{"compound": "FeIrMn2", "space_group": "Fm-3m", "system": "-0.5% uniaxial strain along [001]", "method": "DFT-PBE", "density [g/cm³]": 11.68, "mean distance to the nearest neighbour [Å]": 2.547, "shortest distance from Mn to its first shell of neighbours [Å]": 2.547, "longest distance from Mn to its first shell of neighbours [Å]": 2.547, "mean transverse strain [%]": 0.218}
{"compound": "NiAs-type ZrTe", "space_group": "P63/mmc", "method": "DFT-PBEsol", "formation energy [eV per atom]": -0.96}